{"formula": "amorphous form of InGaZnO4", "case": "Zn atom (bonded to 5 O; 3.36 Å from the defect) at interstitial H (charge -1; as H on metal; nearest metals Zn at 1.7 Å, In at 1.9 Å, Zn at 2.6 Å, Zn at 3.4 Å and Ga at 3.4 Å)", "xc": "HSE06 on r2SCAN geometries", "remark": "such values missed their lab check; a learned potential made the glass; usually not the lowest form at this charge", "⁶⁷Zn NQCC (C_Q) [MHz]": 5.2}